First-principles data

## clean α-Al$_{2}$O$_{3}$(0001) surface, surface Al atom (bonded to 3 O, and to O of the adsorbate; 0.3 Å above the adsorbate-free surface's top heavy atom) beside reacted hexafluoroacetylacetone (enol) (split into C5HF6O2 (on Al) and H (on O)), coverage = 0.73/nm2
r²SCAN on r²SCAN+rVV10 geometries results
remark: other products may be lower
Bader charge of Al (ground state): 2.48 e
Bader charge of Al (with the core hole, counting its charge): 2.95 e